Computed values

r²SCAN run on Ca3GaO in No. 221, +1.6% (001) biaxial strain finished: theoretical energy gap = 0.00 eV
Hartree-Fock+SOC run on BiSbAlS4Cl in No. 8 finished: theoretical energy gap = 7.33 eV
HSE run on InAlSb2 in No. 115, -1% (001) biaxial strain finished: theoretical energy gap = 1.19 eV
r²SCAN run on SrPt2Zn3 in No. 191 finished: theoretical energy gap = 0.00 eV
r²SCAN run on ScInN2 in No. 160, -0.5% (0001) biaxial strain finished: theoretical energy gap = 1.62 eV
PBEsol+DMFT run on vanadium(IV) telluride in No. 164, +3.6% shear, axes [1-100] and [0001] finished: theoretical energy gap = 0.00 eV
ωB97X run on potassium monoxide in No. 136 finished: theoretical energy gap = 6.24 eV
M05-2X run on Cu2In2S3Te in C2, +2.4% shear strain between [100] and [010] finished: theoretical energy gap = 3.57 eV